DFT results

rutile RuO<sub>2</sub>, Ru-site Ca, 1 in 8 by PBEsol -> lattice parameter a 4.566 Å, cell length c 3.083 Å, mean dopant–neighbour distance over the 6 closest atoms 2.204 Å, volume change per atom 4.237 %